Calculations on tetrakis(dimethylamido)hafnium adsorbed on a full inhibitor layer of iodoethane (bound by EtI → C2H4* + I* + ½ H2; 2.5 per nm²), less one molecule per cell, on Ru(0001) (clean surface) (1.57 nm² of surface per supercell) with optB88-vdW//r²SCAN+rVV10 (remark: not checked against measurements; the inhibitors move aside, over an unknown barrier) yield a molecular ΔE_ads (negative for binding) of -0.82 eV.

Calculations on the 9 O atoms (those within 4 Å of the defect) at interstitial H (charge -1; as H on metal; nearest metals Zn at 1.7 Å, Zn at 1.7 Å, Ga at 3.3 Å, Zn at 3.5 Å and In at 3.7 Å) in reduced-density amorphous InGaZnO4 (ρ = 5.53 g cm⁻³) with r2SCAN (remark: not checked against measurements; a learned potential made the glass; usually not the lowest form at this charge; without the cell's charged background, about 0.2 eV higher per unit of positive charge) yield an initial-state contribution to the mean oxygen 1s binding-energy shift from the same atoms in the absence of the defect of -0.19 eV.

Calculations on Mg on Si's site next to N on O's site in alpha-quartz SiO2 in P3221 (charge 0, spin 1/2, about C1 symmetry, nucleus: Si with 3 O at 1.59 to 1.62 Å and 1 N at 1.79 Å, 1.79 Å from the atom with the most spin) with r²SCAN on HSE06 geometries (remark: the isotropic part lacks core polarization) yield an isotropic hyperfine constant a(²⁹Si) of 34.7 MHz and an anisotropic ²⁹Si hyperfine constant b (A∥ = a + 2b) of -1.37 MHz.

Calculations on H bound to the Pd vacancy in Pd2Si (dipalladium silicide) in P-62m, hexagonal (energetically preferred Pd site, 2 Pd in the coordination shell of H) with r2SCAN yield a net Bader charge of hydrogen of -0.06 e and a Bader atomic volume of hydrogen of 4.6 Å^3.

With HSE06, we obtain for substitutional Ta (Ta_Si) in Si (elemental silicon) (charge 0, spin 1/2, about D2d symmetry, nucleus: Si with 4 Si at 2.35 to 2.36 Å, 7.71 Å from the atom with the most spin, mean of 8 alike) a net unpaired spin inside the atomic Voronoi polyhedron of 0.001 electrons.

Calculations on CH3C(CH2)CH3(ads) on Mo5Si3(110) with Si termination with detailed balance with unit sticking on r²SCAN+rVV10//rev-vdW-DF2 (remark: the same calculation in rev-vdW-DF2 missed its lab check on binding energies) yield a log₁₀ of the desorption rate coefficient in s⁻¹ at 200 °C of 2.5, a log₁₀ of the desorption rate coefficient in s⁻¹ at 300 °C of 5.1 and a log₁₀ of the desorption rate coefficient in s⁻¹ at 400 °C of 7.0.

Calculations on an inhibitor layer of HCOOH (bound by HCOOH + OH* → CHO2* + H2O) on OH-terminated amorphous Al2O3 (7.2 OH nm⁻²) (0.9 molecules per nm² in a 1.11 nm² surface cell) with r²SCAN+rVV10 (remark: one patch of a glass that a learned potential made; sensitive to the site; the slab has a lower form) yield an E_HOMO − E_vac of the slab of -6.56 eV and a conduction band minimum of the slab relative to vacuum of -1.91 eV.

With r²SCAN-D4//PBE0-D3(BJ), we obtain for the gas-phase reaction SnCl2(py) → SnCl2 + pyridine (py: pyridine) (remark: not checked against measurements) an enthalpy of bond dissociation at 298 K of 99.5 kJ/mol.